Simulation summary

Crystal & System & Theory & Remark & Lower limit of log10 of the uptake rate on Ru(0001) over that on dried SiO2 (150 °C) & Lower limit of log10 of the uptake rate on Ru(0001) over that on dried SiO2 (250 °C) & Lower limit of log10 of the uptake rate on Ru(0001) over that on dried SiO2 (350 °C) & Upper limit of log10 of the uptake rate on Ru(0001) over that on dried SiO2 (150 °C) & Upper limit of log10 of the uptake rate on Ru(0001) over that on dried SiO2 (250 °C) & Upper limit of log10 of the uptake rate on Ru(0001) over that on dried SiO2 (350 °C) \\
\hline
bare Ru(0001) versus dried amorphous SiO2, with strained, exposed Si and 1.4 free OH per nm² & initial uptake of RuO4 with no inhibitor, precursor pressure of 10 Pa & transition-state theory on optB88-vdW//r²SCAN+rVV10 (no better than guessing on published processes) & r2SCAN+rVV10 missed its lab check on sticking probabilities; first steps on ideal surfaces, not a film's selectivity; one patch of a glass that a learned potential made; the limits are for a further step that takes 1 s or no time; the slab has a lower form; this approach missed its lab check on selectivity; uptake on Ru(0001) may be too high; uptake on dried SiO2 may be too high & 0.0 & 0.0 & 0.0 & 7.2 & 9.1 & 10.4 \\